[HSE06, of the electrons alone, at long wavelengths] monoclinic Li₃ClF₆ in Cm, no. 8: birefringence Δn = 0.196, refractive index = 1.462
[r²SCAN, of the electrons alone, at long wavelengths] CsCdAuSe2 in Cmme: birefringence Δn = 0.237, refractive index = 2.309
[r²SCAN, of the electrons alone, at long wavelengths] rhombohedral AgK₃Se₂ in R3̄c, no. 167: birefringence Δn = 0.270, refractive index = 1.874
[r²SCAN, of the electrons alone] Sr2NF in R-3m: birefringence Δn = 0.171, refractive index = 2.072
[r²SCAN, of the electrons alone] rhombohedral Sn₂CdBr₆ in R3̄m, no. 166: birefringence Δn = 0.295, refractive index = 2.168
[r²SCAN, of the electrons alone] Ge3TeI2Br2 in C2: birefringence Δn = 0.865, refractive index = 2.905
[r²SCAN, of the electrons alone, at long wavelengths] RbNi2Se3 in R-3m: birefringence Δn = 1.811, refractive index = 3.562
[r²SCAN, of the electrons alone] tetragonal lithium tetrachloroiodate in P4/n, no. 85: birefringence Δn = 0.522, refractive index = 1.924
[r²SCAN, of the electrons alone, at long wavelengths] hexagonal LaPbKCl₆ in P6̄, no. 174: birefringence Δn = 0.048, refractive index = 1.961
[HSE06, of the electrons alone, at long wavelengths] P4O7 in P1: birefringence Δn = 0.145, refractive index = 1.575
[r²SCAN, of the electrons alone, at long wavelengths] NaAlBrCl3 in Cm: birefringence Δn = 0.034, refractive index = 1.608
[r²SCAN, of the electrons alone, at long wavelengths] trigonal Tl₂Sb₂S in P31m, no. 157: birefringence Δn = 0.139, refractive index = 3.856
[r²SCAN, of the electrons alone, at long wavelengths] trigonal Cd₂CaP₂ in P3̄m1, no. 164: birefringence Δn = 0.054, refractive index = 3.144
[r²SCAN, of the electrons alone] NaScSe2 in R-3m: birefringence Δn = 0.465, refractive index = 2.517
[r²SCAN, of the electrons alone, at long wavelengths] monoclinic ScZnKSe₃ in P2₁/m, no. 11: birefringence Δn = 0.483, refractive index = 2.346
[r²SCAN, of the electrons alone, at long wavelengths] trigonal NaSbB₆O₁₂ in P3̄, no. 147: birefringence Δn = 0.165, refractive index = 1.526
[r²SCAN, of the electrons alone, at long wavelengths] K3Au3Sb2 in R-3m: birefringence Δn = 0.366, refractive index = 3.135
[r²SCAN, of the electrons alone, at long wavelengths] monoclinic ZnPb₂O₂I₂ in C2/m, no. 12: birefringence Δn = 0.287, refractive index = 2.484
[r²SCAN, of the electrons alone] monoclinic magnesium chlorite in C2/c, no. 15: birefringence Δn = 0.291, refractive index = 1.666
[HSE06, of the electrons alone, at long wavelengths] rhombohedral CsClF₂ in R3̄m, no. 166: birefringence Δn = 0.193, refractive index = 1.396